Compound & Symmetry & Case & Method & Remark & Result & measured \\
\hline
Mn$_{2}$SrBa$_{2}$O$_{6}$ & I4/mmm & - & PBE+U & - & cell length a 3.972 angstrom; lattice parameter c 21.20 angstrom & - \\
Ga6P2AsSb3 & Pmm2 & - & PET-OMAD-S (machine-learned potential) & without LO-TO splitting & maximum zone-center phonon frequency (no LO-TO splitting) 325 cm⁻¹ & - \\
VTi$_{4}$CN$_{4}$ & R3m & under uniaxial strain of +1% in the [0001] direction, other dimensions fixed & PBE & - & density of states within about 0.2 eV of the Fermi energy 0.478 states/eV per atom; elastic strain energy 1.394 meV/atom; longitudinal stress in uniaxial tension (+) or compression (−) 4.946 GPa & - \\
A-type yttrium oxide & - & - & PBE & - & VRH shear modulus G 42.88 GPa; Young's modulus (Voigt–Reuss–Hill average) 116.7 GPa; C$_{11}$ 242.3 GPa; C$_{12}$ 137.6 GPa; C$_{13}$ 92.14 GPa & Y2O3 (Ia-3): shear modulus = 67 GPa, Young's modulus = 176 GPa (ceramic) \\